Compound & Space group & System & Method & Remark & Result \\
\hline
bare (0001) β-Si₃N₄ & - & Si atom (in Cl4Si2; bonded to Cl and Si, and to 3 N of the surface) of reacted Si2Cl6 (split into Cl4Si2 (on N and Si) and 2 × Cl (on Si)), at a coverage of 0.67/nm² & PBEsol ΔSCF on r²SCAN+rVV10 geometries & its lab check passed, but had no case like this; the surface is metastable, as it has a lower form; other products may be lower & core-level Si 2p3/2 binding energy (from the vacuum level of the adsorbate-free surface, calibrated to one measured line) 108.26 eV; core-level Si 2p3/2 binding-energy shift (relative to the substrate's own line) 1.53 eV \\
a-In–Ga–Zn–O with cation ratio In:Ga:Zn = 3:2:1 & - & O atom (bonded to 2 In and 1 Ga; 2.77 Å from the defect) at interstitial H (charge -1; as a hydroxyl; nearest metals Ga at 2.4 Å, In at 2.8 Å, In at 3.0 Å, In at 3.2 Å and Ga at 3.2 Å) & LAK on r²SCAN geometries & such values missed their lab check; a learned potential made the glass; it may ionize in a larger cell; metals trap two of the electrons, and in HSE06 such forms are almost never as stable as charge +1; includes a lasting rearrangement of the glass & quadrupole coupling C_Q of ¹⁷O 5.11 MHz \\
amorphous InGaZnO4 & - & H atom (neighbours Zn at 1.73 Å (which has 4 O), In at 1.77 Å (4 O); nearest O at 2.38 and 2.48 Å) at an O vacancy with one H 2.7 Å away (charge -1; as H on metal; the missing O was bonded to 1 In and 2 Zn; the metals nearest to the vacant site are Zn at 1.2 Å, Zn at 1.8 Å, In at 2.3 Å, Ga at 2.9 Å and Ga at 2.9 Å) & LAK on r²SCAN geometries & such values missed their lab check, which had only other elements; a learned potential made the glass; metals trap two of the electrons, and in HSE06 such forms are almost never as stable as charge +1 & quadrupole coupling C_Q of ²H 0.088 MHz; field-gradient asymmetry η 0.06 \\
gaseous Al(O)H & - & name: hydridooxoaluminium & binary-encounter-Bethe (BEB) theory on G0W0 levels//ωB97X-D3(BJ) & not checked against measurements & electron-impact ionization rate coefficient (Maxwellian electrons, kT = 2 eV) 2.1e-16 m³/s; electron-impact ionization rate coefficient (Maxwellian electrons, kT = 3 eV) 1.6e-15 m³/s; electron-impact ionization rate coefficient (Maxwellian electrons, kT = 5 eV) 9.6e-15 m³/s; electron-impact ionization rate coefficient (Maxwellian electrons, kT = 10 eV) 4.5e-14 m³/s \\
bare Mo(110) & - & band of the antisymmetric deformation of CH3 bonded to three Mo (2 modes per cell) at the reacting site before the step Me* + H* → CH4 (earlier: CH4 dissociates at a bond to H), 1.1 nm² cell & r²SCAN+rVV10 & not checked against measurements & infrared intensity (per cell, field normal to the surface) 2.3 km/mol \\
tetragonal HfSiO₄ (hafnium silicate) & I4₁/amd & pair made of phosphorus at the silicon position and yttrium at the hafnium position (PSi–YHf), charge -1, spin 1/2, about C1 symmetry, nucleus: O with 1 P at 1.68 Å and 2 Hf at 2.08 to 2.19 Å, 1.68 Å from the atom with the most spin & r²SCAN on HSE06 geometries & this charge is never the stable one & quadrupole coupling eQVzz/h of ¹⁷O -3.90 MHz; net spin on the atom (in its Voronoi cell) 0.164 electrons \\
(OH + H)/AlN(101̄0) (one Al-OH bond per top Al, one N-H bond per top N) & - & Ti atom (in C6H18N3Ti; bonded to 3 N, and to O of the surface) of the adsorbed product of the step O-H* + Ti(NMe2)4 → O-Ti(NMe2)3* + HNMe2, at a coverage of 1.08/nm² & r²SCAN+rVV10 & the surface is metastable, as it has a lower form; the product may have lower forms & shortest bond length Ti-N 1.89 Å; longest bond length Ti-N 1.94 Å; bond length Ti-O (to the surface) 1.80 Å; height above the adsorbate-free surface's top heavy atom 1.8 Å \\
4H-SiC (P63mc) with Tl on 6.25% of the Si sites (3.0×10²¹ cm⁻³) & - & periodic array of neutral dopants, site beside 4 C (hexagonal), at the undoped r2SCAN lattice, site symmetry 3m, no spin-orbit coupling & HSE06 on r²SCAN geometries & not checked against measurements; another form is close in energy, and other methods may prefer it; the valence band edge is ill-defined & calculated mean energy of the second-lowest minority-spin impurity band in the gap (above the valence band edge) 0.96 eV; calculated bottom of the second-lowest minority-spin impurity band in the gap (above the valence band edge) 0.19 eV; calculated top of the second-lowest minority-spin impurity band in the gap (above the valence band edge) 1.42 eV; filling of the second-lowest minority-spin impurity band in the gap 22 %; share on Tl of the second-lowest minority-spin impurity band in the gap 23 %; share on Tl's neighbors of the second-lowest minority-spin impurity band in the gap 55 % \\
ZnSe (F-43m) with a substitutional antimony concentration of 1.4×10²¹ cm⁻³ (6.25% of the selenium sublattice) & - & periodic neutral impurities, r2SCAN lattice of the undoped host, spin-orbit coupling neglected & LAK on r²SCAN geometries & not checked against measurements; its carriers are neither clearly free nor bound; the valence band edge is ill-defined & calculated mean energy of the minority-spin Sb p level in the gap (above the valence band edge) 0.34 eV; calculated bottom of the minority-spin Sb p level in the gap (above the valence band edge) 0.12 eV; calculated top of the minority-spin Sb p level in the gap (above the valence band edge) 0.61 eV; filling of the minority-spin Sb p level in the gap 74 %; share on Sb of the minority-spin Sb p level in the gap 41 % \\
gas-phase HfH(CH₃O)₃···AlH₃ adduct formed prior to ligand exchange to HfH₂(CH₃O)₂ and AlH₂(CH₃O) & - & singlet state & PW6B95-D3(BJ)//ωB97X-D3(BJ) & not checked against measurements & enthalpy at 298 K relative to the separated reactants -133.0 kJ/mol \\
reaction hfac* → CF3CCHC(CF3)O* + O* on Al/Cu-terminated θ-CuAl2(101) & - & hfac: hexafluoroacetylacetonate & RPBE//rev-vdW-DF2 & the surface itself rearranges; further bonds break past the saddle & activation barrier from the adsorbed reactant 0.56 eV \\
VP2 & C2/m & r2SCAN structure, axes b < c < a & HSE06 hybrid DFT & its Fermi surface is small, so slight doping could change this greatly & mean Fermi velocity 4.26 ×10⁵ m/s \\
amorphous In-Ga-Zn oxide (In:Ga:Zn = 1:4:1) & - & O atom (bonded to 1 In and 2 Ga; 2.89 Å from the defect) at interstitial H (charge -1; as H on metal; nearest metals In at 1.9 Å, In at 2.1 Å, Ga at 2.8 Å, In at 3.0 Å and Ga at 3.0 Å) & r2SCAN meta-GGA & not checked against measurements; a learned potential made the glass; usually not the lowest form at this charge; without the cell's charged background, about 0.2 eV higher per unit of positive charge; with the core hole its sign may differ & initial-state O 1s binding-energy shift (relative to its element's mean in the defect-free film) -0.15 eV; initial-state O 1s binding-energy shift (relative to the same atom without the defect) -0.25 eV \\
a-SiO₂ with 4.1 surface OH sites per nm² & - & band of the rock of CH3 bonded to N (the 2nd highest in wavenumber of 4 such; one mode per cell) at the reacting site after the step O-H* + SiMe2(NMe2)2 → O-SiMe(NMe2)2* + CH4, computational cell 1.5 nm² in area & rev-vdW-DF2 & such values missed their lab check in r2SCAN+rVV10; one small patch, and a learned potential made the glass; the product may have lower forms & harmonic wavenumber 1227 cm-1 \\
amorphous Ga-Zn oxide (Ga:Zn = 2:1) & - & O atom (bonded to 2 Ga and 1 Zn; 3.48 Å from the defect) at an O vacancy (charge 0; the missing O was bonded to 3 Ga; nearest metals Ga at 1.5 Å, Ga at 1.9 Å, Ga at 2.2 Å, Ga at 3.1 Å and Zn at 3.4 Å) & r2SCAN meta-GGA & not checked against measurements; a learned potential made the glass; includes a lasting rearrangement of the glass; with the core hole its sign may differ & initial-state O 1s binding-energy shift (relative to its element's mean in the defect-free film) -0.39 eV; initial-state O 1s binding-energy shift (relative to the same atom without the defect) -0.13 eV \\
Sn-substituted Pca2₁ HfO₂, 6.25% of cation sites & - & in-plane lattice fixed to the polar phase's (111) plane at +2% biaxial strain, most stable orientation of this phase, one Hf₃₀Sn₂O₆₄ special quasirandom structure & HSE06 on r²SCAN+rVV10 geometries & not checked against measurements & calculated band gap (counting any defect levels) 5.58 eV \\
Ni3Al & Pm-3m & I trapped at a vacancy of Al, I next to 12 Ni & PBEsol on rescaled r²SCAN geometries & not checked against measurements; run without spin, though r2SCAN would give the crystal moments; the lowest interstitial has a host atom off its site, which may take a high barrier to reach; in the undisturbed crystal it would dissolve less, bind to vacancies much more strongly and perhaps move faster; the small cell strains the interstitial, raising its energy & binding energy of interstitial I to the vacancy (positive if they attract, without zero-point energy) 6.71 eV; binding energy of interstitial I to the vacancy (positive if they attract, with zero-point energy from r2SCAN) 6.71 eV \\
P vacancy near the Al₂O₃/InP(001) (In-terminated) interface & - & 4.9 Å into the InP from interface 2, the lower cation-terminated (001) face of InP against Al2O3, at a site bonded to 4 In & HSE06 hybrid DFT & one site in one model & net spin moment (charge state 0) 1 μB; shortest distance across the vacancy, In-In (charge state 0) 3.29 Å; largest Hirshfeld spin of one atom, on In (charge state 0) 0.21 μB \\
amorphous In-Ga-Zn oxide (In:Ga:Zn = 5:1:6) & - & In atom (bonded to 6 O at 2.09 to 2.35 Å), defect-free, quenched sample 5 & r²SCAN with semicore states & such values missed their lab check, which had only other elements; a learned potential made the glass & quadrupole coupling C_Q of ¹¹⁵In -168 MHz \\
a free-standing (110) film of 10 cation layers cut from zinc blende (F-43m) ZnO & - & indexed on a 4.5 × 4.5 × 4.5 Å cell, 2×2 cell, with 3 H2O taken up on each face per 58 Å² cell & r²SCAN+rVV10 & not checked against measurements; sensitive to the arrangement of H; the k-mesh can miss a band edge & electron affinity (from the bulk band edge, mean of both faces) 3.73 eV \\
amorphous As2Se3 & - & reaction Se-Se + HCl → Se-Cl + H-Se of one molecule with one Se-Se bond, at one 2.36 Å bond picked for a low transition state, with the attacked Se bonded to 1 Se and 1 As, and the leaving Se to 1 Se and 1 As at an angle of 99° to the bond & PBE0-D3(BJ) on r²SCAN+rVV10 geometries & barely checked against measurements; a learned potential made the glass; other bonds change too; probably about 0.2 eV too low, to judge by coupled cluster on molecules; the highest of 2 saddles; a higher saddle may lie on the way & transition-state energy (relative to the free gas and the empty glass) 1.01 eV; activation barrier (from the molecule's lowest state beside the bond) 0.90 eV \\
the gas-phase reaction Mn(OAc)2 → Mn(OAc) + OAc & - & - & a collision-limit estimate on r²SCAN-D4//PBE0-D3(BJ) & not checked against measurements & log10 of an upper bound on the high-pressure rate constant in s⁻¹ (200 °C) -28.7; log10 of an upper bound on the high-pressure rate constant in s⁻¹ (300 °C) -20.4; log10 of an upper bound on the high-pressure rate constant in s⁻¹ (400 °C) -14.5 \\
O vacancy with 2 neighboring O replaced by 2 N, near the a-Al₂O₃/a-SiO₂ interface & - & d_int = 0.6 Å (in a-Al₂O₃, from interface #1) & HSE06 hybrid DFT & one site in one model; this method missed its lab check & isotropic N-14 hyperfine coupling of the atom with the most spin (charge state +1) 21.6 MHz \\
polar orthorhombic HfO₂ (space group Pca2_1) with 6.25% of the cations replaced by Sc and 3.12% by W & - & zero external stress, single Hf₂₉Sc₂WO₆₄ SQS cell, concerted ferroelectric switching by O migration across the cation layers via Pbcm & DFT-LDA & not checked against measurements & switching barrier 161.8 meV per formula unit; energy of the reversed state relative to the start, with the dopants left in place 1.1 meV per formula unit; spontaneous polarization (half the charge switched along c) 67.8 μC/cm² \\